When gaseous RhCp(N2)⁻ (doublet, anion of: (cyclopentadienyl)(dinitrogen)rhodium) is calculated with ωB97X-D3(BJ), the Hirshfeld charge of the rhodium atom is -0.01 e, the net Hirshfeld charge on the C₅H₅ ligand is -0.66 e, the Hirshfeld charge on the dinitrogen ligand is -0.33 e, the integrated spin density on the Rh atom (Hirshfeld partitioning) is 0.84, the Cp spin population (Hirshfeld) is 0.13 and the Hirshfeld spin population on the dinitrogen ligand is 0.03.
When gaseous Rh(acac)(cod) (name: (acetylacetonato)(1,5-cyclooctadiene)rhodium) is calculated with ωB97X-D3(BJ), the Hirshfeld charge of the rhodium atom is 0.34 e, the stockholder (Hirshfeld) charge of the coordinated acetylacetonate is -0.26 e and the Hirshfeld charge on the 1,5-cyclooctadiene ligand is -0.09 e.